Computed values

According to rev-vdW-DF2, the reaction Ru(CH2CHCHCH2)(PhEt)* + O* → Ru(CH2CHCHCH2)* + cyclo[C(CH2CH3)CH(O)CHCHCHCH]* on Ru(10-11) (PhEt: ethylbenzene) (remark: a lower path, on which other bonds change too, may exist; further bonds break past the saddle) has a Ru-C bond length in the transition state (breaking bond) of 5.00 Å, a d$_{TS}$(C-O), forming bond of 1.79 Å, a magnitude of the TS imaginary frequency with the slab atoms held fixed of 486 cm⁻¹, a net Bader charge on the adsorbate in the activated complex of -0.98 e and a zero-point energy correction to the forward activation energy of -0.03 eV.